Computed values

With HSE, we obtain for LuGa2 (P6/mmm) a lowest optical-branch frequency at the BZ center (negative for an imaginary mode) of 59.80 cm⁻¹.
With GGA-PBEsol, we obtain for trigonal CdHg₅S₂Te₄ (P3m1, No. 156) an a-axis length of 4.458 angstrom, a length of lattice vector c of 21.87 angstrom, a crystal density of 7.454 g/cc and an avg. NN distance r_NN of 2.697 angstrom.
With DFT-LDA, we obtain for tetragonal CrZr₂NbN₄ (I4̄m2, No. 119) (spin-paired calculation) (remark: doubtful: it includes the strain energy of another functional's geometry) an energy difference ΔE relative to the ferromagnetically initialised solution of 423.6 meV per Cr atom.
Calculations on Na2Sc2As2O (I4/mmm) with GGA-PBEsol yield a V/N of 19.6 Å^3/atom.
With PET-OMat-S (machine-learned potential), we obtain for trigonal Ba₂GeTe₃ (P3̄m1, No. 164) an elastic tensor component C44 of 27.80 GPa, a Voigt-Reuss-Hill Poisson ratio ν_VRH of 0.265, a longitudinal sound velocity v_l (polycrystalline) of 3.289 km/s, a v_t (polycrystal) of 1.859 km/s and an elastic Debye temperature θ_D of 182.3 K.
With BEEF-vdW, we obtain for Zn2V3MnO8 (R-3m) (-1.5% biaxial strain in the (0001) plane) a magnetic moment of 0.71 μ_B/atom.
With rev-vdW-DF2, we obtain for MgAgZn2S4 (Ama2) an electronic DOS in a window of about ±0.4 eV centered on the Fermi energy of 0.395 states/eV per atom.
With GGA-PBEsol, we obtain for tetragonal Mg₂Mo₄NiRh₅ (I4/mmm, No. 139) (biaxial ε_∥ = +2%, (001) plane) an electronic DOS in a window of about ±0.4 eV centered on the Fermi energy of 0.724 states/eV per atom and an average in-plane stress (σ_xx + σ_yy)/2 (tensile > 0) of 6.278 GPa.